DFT results

Calculations on the reaction O-Ta(NMe2)4* + H2O2 → O-Ta(NMe2)3(OOH)* + HNMe2 (co-reactant's ligand exchange; following O-H* + Ta(NMe2)5 → O-Ta(NMe2)4* + HNMe2; the grafted Ta is bonded to one O of the surface) on α-cristobalite SiO2(101) slab with 4.9 single Si–OH groups per square nanometer of surface (1.63 nm² cell) with r2SCAN+rVV10 yield an E_HOMO (slab, vs. vacuum, before reaction) of -5.08 eV, an energy of the slab's lowest unoccupied state relative to the vacuum level before reaction of -1.26 eV and a Δμ_⊥ per cell (TS minus unreacted surface, positive toward vacuum) of -0.07 e Å.